{"formula": "diamond cubic elemental silicon", "case": "Ge_Si-Sb_Si complex, charge +1, atom: Sb with 3 Si at 2.55 Å and 1 Ge at 2.60 Å, part of the defect", "xc": "HSE06 ΔSCF on r2SCAN geometries", "remark": "such values missed their lab check, which had only other elements; one k-point can split like atoms by about 0.3 eV", "Sb 3d core-level binding energy shift relative to substitutional Sb on the Si site in charge state +1 [eV]": -0.04}